Calculated properties

Crystal & System & Theory & Remark & Reaction energy (each species adsorbed separately) [eV] \\
\hline
reaction Ru(cymene)(chd)* → Ru(cyclo[CH2CHCHCHCHCH])(cymene)* + H* on Ru(10-11) & chd: 1,3-cyclohexadiene, cymene: p-cymene & r2SCAN+rVV10//rev-vdW-DF2 & this method puts whole depositions too far uphill & -3.86 \\
surface reaction CHCCH* + O* ⟶ CHCC* + OH* on the Mo(111) slab & - & rev-vdW-DF2 & not checked against measurements & 0.37 \\